Computed values

[MVS] η-AuSn4 [Ccce], +3% uniaxial strain along [100], other dimensions held: DOS near E_F (about ±0.2 eV) = 0.393 states/eV per atom
[mBEEF] HfNbPd [P4/nmm], on the lattice of HfNbAg: DOS near E_F (about ±0.2 eV) = 0.779 states/eV per atom
[PBEsol] V3Mo2 [No. 166], external pressure of 12 GPa: DOS near E_F (about ±0.2 eV) = 0.788 states/eV per atom
[HSE06] NbAu2 [No. 63]: DOS near E_F (about ±0.2 eV) = 0.346 states/eV per atom
[r2SCAN+SOC] W2B [I4/mcm]: DOS near E_F (about ±0.2 eV) = 0.521 states/eV per atom
[LDA] SbRh3 [No. 221]: DOS near E_F (about ±0.2 eV) = 0.620 states/eV per atom, ⟨v_F⟩ = 3.171 10⁵ m/s
[OFR2] Sn5Ge2Si3 [No. 160], external pressure of 3 GPa: DOS near E_F (about ±0.2 eV) = 0.150 states/eV per atom
[HSE06] AlBNP [Pmm2], -3% biaxial strain in the (010) plane: DOS near E_F (about ±0.2 eV) = 0.134 states/eV per atom, average in-plane stress (tensile positive) = -7.909 GPa
[r2SCAN+SOC] NiAs-type RhBi: DOS near E_F (about ±0.2 eV) = 0.607 states/eV per atom, ⟨v_F⟩ = 6.075 10⁵ m/s
[HISS] A15 V3Pb [No. 223]: DOS near E_F (about ±0.2 eV) = 0.572 states/eV per atom
[AM05] Mg3Cu2Ag3 [No. 189], lattice fixed to that of Mg3Pd2Ag3: DOS near E_F (about ±0.2 eV) = 0.320 states/eV per atom
[OFR2] Si2GeSn [No. 160], external pressure of 4 GPa: DOS near E_F (about ±0.2 eV) = 0.061 states/eV per atom